largely disordered AlHf/Al2O3, with 4.5 O/nm² at the interface; r2SCAN meta-GGA (remark: a learned potential made the glass; this method failed its lab check); effective work function: 3.406 eV
TiZr/HfO2; r2SCAN meta-GGA (remark: a learned potential made the glass; this method failed a lab check: effective work function on HfO₂); effective work function: 3.568 eV
Sr3Nb on amorphous HfO2; r2SCAN meta-GGA (remark: a learned potential made the glass; this method failed a lab check: effective work function on HfO₂); effective work function: 3.253 eV
crystalline Nb3TaN4/HfO2, with 2 O/nm² at the interface; r2SCAN meta-GGA (remark: a learned potential made the glass; this method failed its lab check); effective work function: 4.360 eV
Au3Ta/Al2O3; r2SCAN meta-GGA (remark: a learned potential made the glass; this method failed a lab check: effective work function on HfO₂); effective work function: 4.521 eV
crystalline TaZrN2/ZrO2, with 7 O/nm² at the interface; r2SCAN meta-GGA (remark: a learned potential made the glass; this method failed its lab check); effective work function: 4.291 eV
largely disordered BeTi/HfSiO4, with 4.5 O/nm² at the interface; r2SCAN meta-GGA (remark: a learned potential made the glass; this method failed its lab check); effective work function: 3.643 eV
largely disordered CaPd/HfO2, with 2 O/nm² at the interface; r2SCAN meta-GGA (remark: a learned potential made the glass; this method failed its lab check); effective work function: 3.485 eV
largely disordered ReTl/ZrO2, with 4.5 O/nm² at the interface; r2SCAN meta-GGA (remark: a learned potential made the glass; this method failed its lab check); effective work function: 4.530 eV
crystalline NbWC2/HfO2; r2SCAN meta-GGA (remark: a learned potential made the glass; this method failed its lab check); effective work function: 4.042 eV
Y3Ga/Al2O3; r2SCAN meta-GGA (remark: a learned potential made the glass; this method failed a lab check: effective work function on HfO₂); effective work function: 3.308 eV
Ni3Au on amorphous HfO2; r2SCAN meta-GGA (remark: a learned potential made the glass; this method failed a lab check: effective work function on HfO₂); effective work function: 4.414 eV
crystalline NiRu/HfSiO4, with 2 O/nm² at the interface; r2SCAN meta-GGA (remark: a learned potential made the glass; this method failed its lab check); effective work function: 5.076 eV
crystalline CrMo/Al2O3, with 4.5 O/nm² at the interface; r2SCAN meta-GGA (remark: a learned potential made the glass; this method failed its lab check); effective work function: 4.318 eV
crystalline Pt3Au on amorphous Al2O3 with 2 O/nm² between them; r2SCAN meta-GGA (remark: a learned potential made the glass; this method failed its lab check); effective work function: 5.827 eV
FePt on amorphous ZrO2; r2SCAN meta-GGA (remark: a learned potential made the glass; this method failed a lab check: effective work function on HfO₂); effective work function: 4.709 eV
Ni3Ir/SiO2; r2SCAN meta-GGA (remark: a learned potential made the glass); effective work function: 4.526 eV; work function of the parted electrode: 4.604 eV; unrelaxed work of separation: 0.908 J/m²
crystalline IrRu/Al2O3, with 4.5 O/nm² at the interface; r2SCAN meta-GGA (remark: a learned potential made the glass; this method failed its lab check); effective work function: 5.905 eV
crystalline AlMo/Al2O3, with 2 O/nm² at the interface; r2SCAN meta-GGA (remark: a learned potential made the glass; this method failed its lab check); effective work function: 4.136 eV
largely disordered LaPt/ZrO2, with 4.5 O/nm² at the interface; r2SCAN meta-GGA (remark: a learned potential made the glass; this method failed its lab check); effective work function: 3.812 eV
crystalline Ti3HfC4/HfO2, with 7 O/nm² at the interface; r2SCAN meta-GGA (remark: a learned potential made the glass; this method failed its lab check); effective work function: 3.776 eV
Tl/HfSiO4; r2SCAN meta-GGA (remark: a learned potential made the glass; this method failed a lab check: effective work function on HfO₂); effective work function: 3.850 eV
crystalline Al3Tc/Al2O3; r2SCAN meta-GGA (remark: a learned potential made the glass; this method failed its lab check); effective work function: 4.086 eV
crystalline TaTiC2/ZrO2, with 7 O/nm² at the interface; r2SCAN meta-GGA (remark: a learned potential made the glass; this method failed its lab check); effective work function: 3.819 eV
crystalline CuTa/HfO2, with 4.5 O/nm² at the interface; r2SCAN meta-GGA (remark: a learned potential made the glass; this method failed its lab check); effective work function: 4.181 eV
crystalline Ru3Mo/Al2O3; r2SCAN meta-GGA (remark: a learned potential made the glass; this method failed its lab check); effective work function: 4.607 eV
crystalline CrNi on amorphous ZrO2; r2SCAN meta-GGA (remark: a learned potential made the glass; this method failed its lab check); effective work function: 4.162 eV
ScW/SiO2; r2SCAN meta-GGA (remark: a learned potential made the glass); effective work function: 3.343 eV; work function of the parted electrode: 3.040 eV; unrelaxed work of separation: 3.287 J/m²
largely disordered CuTi on amorphous HfSiO4 with 4.5 O/nm² between them; r2SCAN meta-GGA (remark: a learned potential made the glass; this method failed its lab check); effective work function: 3.994 eV
crystalline Ir3Zr on amorphous ZrO2 with 2 O/nm² between them; r2SCAN meta-GGA (remark: a learned potential made the glass; this method failed its lab check); effective work function: 4.438 eV
crystalline Ti3Nb on amorphous HfO2 with 7 O/nm² between them; r2SCAN meta-GGA (remark: a learned potential made the glass; this method failed its lab check); effective work function: 3.813 eV
crystalline TiWN2/HfO2, with 4.5 O/nm² at the interface; r2SCAN meta-GGA (remark: a learned potential made the glass; this method failed its lab check); effective work function: 4.872 eV